Simulation summary

Within rev-vdW-DF2 with HSE06 band edges, Cd on La's site in hexagonal La2O3 (P-3m1) (with the pure elements as reservoirs) (remark: not checked against measurements) is found to have a midgap formation energy of 6.02 eV and a lowest-formation-energy charge state at midgap of -1 e. SiH3SiH on Si-terminated hexagonal MoSi2(10-11) was studied in rev-vdW-DF2 (remark: the surface itself rearranges; some starts fell apart, so it may be short-lived), where its shortest Si_ads–Si_surf distance equals 2.29 angstrom, its d(Si_ads–Mo_surf), shortest equals 2.49 angstrom, its d(H_ads–Mo_surf), shortest equals 1.79 angstrom, its longest silicon-hydrogen bond length in the adsorbate equals 1.80 angstrom and its r(Si–Si) within the adsorbate equals 2.38 angstrom. Pca2₁ ZrO2 with 6.25% Ti on the cation sites ((001) thin film under +1% epitaxial strain, equal biaxial, one Zr30Ti2O64 SQS supercell, single-domain, Cartesian 1 along the longest lattice vector of the polar cell, 3 along +P with fluorite as the zero of polarization) was studied in r2SCAN+rVV10 (remark: not checked against measurements), where its effective piezoelectric coefficient d33,f of a clamped film along the film normal equals -6.46 pm/V. SiH2(NEt2)2 adsorbed on chlorinated monoclinic HfO2(-111), with 2.3 terminal Cl and 6.9 bridging Cl per nm² (molecular adsorption, coverage 0.57 nm⁻²) was studied in r2SCAN+rVV10 (remark: not checked against measurements), where its binding energy to the surface (negative if bound) equals -0.68 eV. Within ωB97M-V//ωB97X-D3(BJ), gaseous Ni(O2CH) (name: (formato)nickel) (remark: not checked against measurements; the double hybrid and the other functionals disagree) is found to have a VEA of 0.73 eV. Within r2SCAN+rVV10//PBE0-D3(BJ), the gas-phase reaction SiBrI3 → SiI3 + Br (remark: not checked against measurements) is found to have an enthalpy of reaction at 298 K of 335.3 kJ mol⁻¹. The Ir_Ti defect in rock-salt titanium mononitride (Fm-3m, #225) was studied in r2SCAN (remark: not checked against measurements), where its defect relaxation volume equals 2.1 Å³, its formation energy sensitivity to equibiaxial tensile strain in the (001) plane, ∂E_form/∂ε equals -61 meV/% and its dE_f/dε (uniaxial stress ∥ [100], tensile ε > 0) equals -25 meV/%. The C_O defect in m-zirconium oxide (charge state -2, 4-fold coordinated O site, C1 symmetry) was studied in PBEsol at r2SCAN's lattice, where its interatomic distance d_C–Zr from the defect C, averaged over 4 adjacent Zr atoms equals 2.138 angstrom.